compound & symmetry & method & result \\
\hline
hexagonal Hf$_{3}$Ir$_{2}$Sn$_{3}$ & P$\bar{6}$2m & r²SCAN & unscreened plasma frequency 3.66 eV; √⟨v_F²⟩ 4.64 ×10⁵ m/s; bulk resistivity × electron mean free path 18.5 ×10⁻¹⁶ Ω m²; minimum plasma energy ħω_p 3.07 eV; Drude plasma energy (maximum over directions) 3.92 eV; product of resistivity and electron mean free path along the most favourable axis 15.8 ×10⁻¹⁶ Ω m² \\
L12 Ir$_{3}$Zr & Pm$\bar{3}$m & r²SCAN & unscreened plasma frequency 6.12 eV; √⟨v_F²⟩ 5.96 ×10⁵ m/s; bulk resistivity × electron mean free path 8.32 ×10⁻¹⁶ Ω m² \\
orthorhombic Ag$_{3}$LiSr$_{4}$ & Pmm2 & r²SCAN & unscreened plasma frequency 3.56 eV; √⟨v_F²⟩ 5.02 ×10⁵ m/s; bulk resistivity × electron mean free path 21.2 ×10⁻¹⁶ Ω m²; minimum plasma energy ħω_p 2.87 eV; Drude plasma energy (maximum over directions) 4.15 eV; product of resistivity and electron mean free path along the most favourable axis 16.2 ×10⁻¹⁶ Ω m² \\
cubic AuInLaMg & F$\bar{4}$3m & r²SCAN & unscreened plasma frequency 5.23 eV; √⟨v_F²⟩ 8.44 ×10⁵ m/s; bulk resistivity × electron mean free path 15.3 ×10⁻¹⁶ Ω m² \\